Computed values

A loss peak (mostly the O-H stretch of OH bonded to Ru and Si) in the infrared difference spectrum (after less before, reacting groups only, field normal to the surface, 20 cm-1 line width) of the step O-Ru(C5H5)* + HCOOH → O-Ru(O2CH)* + CpH (earlier: RuCp2 binds at O-H and loses Cp as CpH) on (101) surface of α-cristobalite SiO2 with 4.9 Q³ silanols/nm² (1.6 nm² supercell) was studied in r2SCAN+rVV10 (remark: not checked against measurements; the product may have lower forms), where its infrared (IR) absorption intensity lost per simulation cell, as for one line of the same height equals 5.5 km/mol. Within r2SCAN on HSE06 geometries, Ba on Hf's site next to interstitial Cu in monoclinic HfO2 (space group P21/c) (charge 0, spin 1/2, about C1 symmetry, nucleus: Cu with 4 O at 1.90 to 1.93 Å and 2 Hf at 2.55 to 2.56 Å, part of the defect and with the most spin) (remark: not checked against measurements) is found to have a nuclear quadrupole coupling constant e²qQ/h of ⁶³Cu of 9.88 MHz. atomic N adsorbed on Rh(111) precovered with 1.9 (EtCp) per nm² (1.57 nm² cell) was studied in optB88-vdW//rev-vdW-DF2 (remark: the same calculation in rev-vdW-DF2 missed its lab check on clean surfaces), where its formation energy ΔEf with respect to gaseous NH3 and H2 equals 0.40 eV. The band of the antisymmetric Si-O stretch of O bonded to C and Si (mixed with the skeletal bend at Si bonded to C, N and two O; one mode per cell) at the reacting site after the step N-H* + Si(nPr)(OMe)3 → N-Si(nPr)(OMe)2* + MeOH on (0001) face of beta-Si3N4 carrying 6.0 NH2 sites and 6.0 NH sites per nm² (1.5 nm² supercell) was studied in PBEsol (remark: the product may have lower forms), where its mean length of the bonds involved in the stretch equals 1.657 Å. the gas-phase dissociation AlCl2(NEt2) → AlCl2 + NEt2 was studied in CCSD(T)//ωB97X-D3(BJ) (remark: not checked against measurements), where its bond dissociation energy (BDE) at 0 K equals 4.05 eV. Within r2SCAN on HSE06 geometries, Mg on Ga's site next to Zn on Ga's site in wurtzite GaN (space group P63mc) (charge -1, spin 1/2, about C1 symmetry, nucleus: Ga with 4 N at 1.94 to 1.96 Å, 4.86 Å from the atom with the most spin) (remark: the isotropic part lacks core polarization; in a test radical the isotropic part was over 25% off the all-electron value) is found to have a ⁶⁹Ga isotropic hyperfine coupling of -26.4 MHz and a ⁶⁹Ga anisotropic hyperfine parameter b (A∥ = a + 2b) of 3.70 MHz. Interstitial Fe (Fe_i) in GaAs (gallium monoarsenide) (charge +1, spin 3/2, about C3v symmetry, nucleus: Ga with 4 As at 2.45 to 2.47 Å, 4.75 Å from the atom with the most spin, mean of 3 alike) was studied in r2SCAN on HSE06 geometries, where its integrated spin magnetization in the atom's Voronoi volume equals 0.007 electrons. Within HSE06 on r2SCAN geometries, an O atom (bonded to 4 In; 2.83 Å from the defect) at interstitial H (charge +1; as a hydroxyl; nearest metals In at 2.7 Å, In at 2.7 Å, In at 2.9 Å, Zn at 3.1 Å and In at 3.1 Å) in amorphous In-Ga-Zn oxide (In:Ga:Zn = 10:1:1) (remark: such values missed their lab check; a learned potential made the glass) is found to have an oxygen-17 quadrupolar coupling C_Q of -1.74 MHz. Within r²SCAN, an Rh atom inserted into amorphous Si2N2O (q = +3 e, Fermi level in mid-gap, arithmetic mean over the global-minimum sites of the cells) (remark: not checked against measurements; a learned potential made the glass; the guest binds to a flaw of the glass in some cells) is found to have a solution energy with bulk rhodium as the reference state of 7.94 eV and a solution energy referenced to the isolated Rh atom of 2.53 eV. Within HISS, interstitial H near the interface of HfO2/SiO2 on Si(001) (1.3 Å into the amorphous HfO2 from interface 3, the second interface of SiO2 with HfO2, bonded to 1 O at charge +1, bonded to 2 Hf at charge -1) (remark: one site in one model; includes a wider rearrangement of the stack; not converged with the cell's size; the same calculation in HSE06 missed its lab check) is found to have a +1/-1 trap level above the silicon valence band edge of 0.54 eV. A C atom (in C6H14N; bonded to 3 H and C; one of 4 alike) of the adsorbed product of the step SiH3(NiPr2) → SiH3* + NiPr2* on bare Ge(100) in the p(2×2) buckled-dimer reconstruction (surface concentration Γ = 0.78 nm⁻²) was studied in PBEsol ΔSCF on r2SCAN+rVV10 geometries (remark: not checked against measurements; the product may have lower forms), where its C 1s core-level shift (CLS) from the line of C with bonds to 3 H and to C in gas-phase SiH3(NiPr2) equals -1.16 eV. An In-on-P antisite (In_P) in InP (indium monophosphide) (total magnetic moment 1 μB for q = -1 and 0 μB for q = -2) was studied in DD-r2SCAN (remark: such values missed their lab check), where its vertical defect-to-conduction-band transition energy, initial charge -2 equals 0.39 eV and its vertical PL energy, valence band hole captured by the defect at q = -2 equals 1.09 eV. Within PBEsol on HSE06 geometries, Al on Si's site next to P on Si's site in Si2N2O (space group Cmc21) (charge -1, spin 1/2, about C1 symmetry, nucleus: Si with 1 O at 1.62 Å and 3 N at 1.71 to 1.73 Å, 2.98 Å from the atom with the most spin) (remark: this charge is never the stable one) is found to have an integrated spin magnetization in the atom's Voronoi volume of 0.009 electrons. Al(N(CH3)2)2/RuAl(110) (Al/Ru-terminated) was studied in RPBE//rev-vdW-DF2 (remark: the same calculation in rev-vdW-DF2 missed its lab check), where its formation energy w.r.t. Al(s) + CH4(g) + NH3(g) + H2(g) equals 3.55 eV. Within optB86b-vdW on r2SCAN geometries, Cr diffusion by exchange with a vacancy in HfB2 (hafnium diboride) (space group P6/mmm) (Hf-site substitutional–vacancy pair, vacancy also on the Hf site) is found to have a magnetic moment of the chromium atom in the minimum-energy configuration of 1.31 μB. Within ωB97M-V/SMD//B3LYP-D4, the aqueous cleavage of the Si-N bond of SiF3-N(SiH3)2 (a cluster model of silicon nitride) by H2O2 (keeping its O-O bond) (3 further explicit waters, etchant at 1 mol/L, associative path) (remark: this method missed its lab check) is found to have an electronic energy change on forming the reactant complex from the isolated reactants of -24.4 kJ mol⁻¹, a ΔE_elec of TS1 (Si-O formation) vs. separated reactants of -22.0 kJ mol⁻¹, an electronic energy of the first intermediate (adduct) relative to the separated reactants of -43.4 kJ mol⁻¹, an electronic energy of the second transition state (hydrogen transfer) with respect to the isolated reactants of -10.8 kJ mol⁻¹, an electronic energy of the adduct intermediate IM2 with respect to the separated reactants of -50.1 kJ mol⁻¹ and an E_elec(TS3, H transfer) − ΣE_elec(isolated reactants) of -20.8 kJ mol⁻¹. Within CCSD(T)//ωB97X-D3(BJ), gaseous ZrH(NHMe)3 (name: hydridotris(methylamido)zirconium) (remark: not checked against measurements; the ion is at best metastable) is found to have an EA_ad of -0.29 eV and a first VDE of the corresponding monoanion of 0.21 eV. The reaction Si-O + HCl → Si-Cl + H-O of one molecule with one Si-O bond in borophosphosilicate glass with three B and two P to 14 Si (modelled as Si28B6P4O75) (at one 1.61 Å bond picked as typical, with the attacked Si bonded to 4 O, and the leaving O to 2 Si at an angle of 147° to the bond) was studied in PBE0-D3(BJ) on r2SCAN+rVV10 geometries (remark: the glass is a bond-switching model; the highest of 2 saddles), where its theoretical HOMO–LUMO gap of the transition-state cell at Γ equals 7.35 eV. Within HSE06, Al-site Nb (Nb_Al) in magnesium aluminium oxide spinel is found to have a zero-phonon line energy E_ZPL for capture of an electron by the defect with charge +2 of 3.90 eV, a relaxation energy for electron capture in charge state +2 of 1.23 eV, a mean phonon energy ħω for electron capture at q = +2 of 90 meV, a Huang–Rhys factor (lower bound) for electron capture in the +2 charge state of 13.7, a classical barrier for electron capture by multiphonon emission at a center of charge +2 of 1.46 eV and a PL band maximum ħω_max for radiative capture of a CBM electron in charge state +2 of 2.68 eV. Cl on O's site next to Mg on Al's site in α-Al2O3 (space group R-3c) (charge +1, spin 1/2, about C1 symmetry, nucleus: O with 4 Al at 1.89 to 2.08 Å, 2.37 Å from the atom with the most spin) was studied in HSE06 (remark: this charge is never the stable one), where its ¹⁷O hyperfine coupling (Axx + Ayy + Azz)/3 equals -34.8 MHz, its ¹⁷O dipolar hyperfine coupling T (A∥ = a_iso + 2T) equals -42.3 MHz, its CQ(¹⁷O) equals -2.47 MHz, its EFG asymmetry parameter η equals 0.55, its integrated spin magnetization in the atom's Voronoi volume equals 0.248 electrons and its s contribution to the site's PAW-sphere spin magnetisation equals 0.006 electrons. Within rev-vdW-DF2//r2SCAN+rVV10, the reaction Zr* + 4 F* + 3 SiCl4(g) → Zr vacancy + ZrFCl3(g) + 3 SiFCl3(g) at a top Zr atom (originally bonded to 6 F; already out on the surface, 6.4 Å from its lattice site) on fluorinated monoclinic ZrO2(-111), with 18.0 F per nm² (in a rebuilt form of the surface, 1.33 nm² cell) (remark: r2SCAN+rVV10 missed its lab check on which materials etch; the surface has many rebuilt forms, and lower ones may exist; the surface is metastable, as it has a lower form) is found to have an overall reaction energy, normalized per atom removed of 1.25 eV. Within LAK on r2SCAN geometries, an O atom (bonded to 2 In and 1 Ga; 3.27 Å from the defect) at interstitial H (charge +1; as a hydroxyl; nearest metals In at 2.5 Å, In at 2.5 Å, In at 2.8 Å, In at 3.0 Å and In at 3.1 Å) in amorphous InGaO_x (In/Ga = 2/1) (remark: such values missed their lab check; a learned potential made the glass) is found to have an oxygen-17 quadrupolar coupling C_Q of 2.74 MHz. Within HSE06 ΔSCF on r2SCAN+rVV10 geometries, a surface Si atom (bonded to H and 2 Si, and to Ge of the adsorbate; 1.5 Å below the adsorbate-free surface's top heavy atom) beside reacted GeCl4 (split into Cl3Ge (on Si) and Cl (on Si)) on Si(100)-(2×1) with every dimer capped by one OH and one H, the OH groups aligned on one side of the row (surface concentration Γ = 0.85 nm⁻²) (remark: its lab check passed, but had no case like this; the surface is metastable, as it has a lower form; includes a rearrangement of the slab; other products may be lower) is found to have a BE(Si 2p3/2) relative to E_vac of the surface prior to adsorption (single-line experimental calibration) of 104.35 eV and a Si 2p3/2 BE shift from the substrate signal of 0.67 eV. Within r2SCAN on HSE06 geometries, the O-Si pair (O_N–Si_B) in h-boron nitride (at the measured lattice, charge +1, spin 1/2, about Cs symmetry, nucleus: N with 2 B at 1.43 to 1.44 Å and 1 Si at 1.68 Å, 1.68 Å from the atom with the most spin, mean of 2 alike) is found to have a ¹⁴N NQCC of -1.30 MHz and an integrated spin magnetization in the atom's Voronoi volume of 0.064 electrons.